First-principles data

compound & functional & energy from the start [eV] \\
\hline
Si: silicon with 1 Ge and 1 P added, and 3 Si removed, in charge state −2, structure 1665ce & PBEsol & -0.28 \\